According to LDA + Landauer transport, Mn at the (11-22)[1-100] symmetric tilt grain boundary in hcp Ru (substituting for Ru, 1.06 solute atoms per nm²) (remark: the same calculation in r2SCAN missed its lab check on pure metals' clean boundaries; the functionals differ widely on the added resistance; what a magnetic solute adds depends strongly on the functional; may not be converged) has an excess specific resistance relative to the clean boundary of 0.028 fΩ m², a specific resistance of 0.418 fΩ m², an average reflection probability R of 41.3 % and a Landauer conductance per unit area of 0.9866 ×10¹⁵ S/m².
According to LAK + Landauer transport, P at the Σ3 CSL twist boundary on the (110) plane of bcc Mo (substitutional (Mo replaced), solute loading 4.75 atoms per nm²) (remark: the same calculation in r2SCAN missed its lab check on pure metals' clean boundaries; the solute changed the boundary's structure; may not be converged) has an excess specific resistance relative to the clean boundary of 0.216 fΩ m², a specific resistance of 1.01 fΩ m², an average reflection probability R of 52.8 % and a Landauer conductance per unit area of 0.5244 ×10¹⁵ S/m².
At the PBEsol + Landauer transport level, Co solute at the Σ13(320)[001] symmetric tilt grain boundary of fcc Cu (substitutional (Cu replaced), solute loading 1.45 atoms per nm²) (remark: the same calculation in r2SCAN missed its lab check on pure metals' clean boundaries; the solute hardly binds there; the solute's site lies off the boundary plane; the functionals differ widely on the added resistance; what a magnetic solute adds depends strongly on the functional; may not be converged) shows an excess specific resistance relative to the clean boundary of 0.115 fΩ m², a specific resistance of 0.231 fΩ m², an average reflection probability R of 21.2 % and a Landauer conductance per unit area of 0.9182 ×10¹⁵ S/m².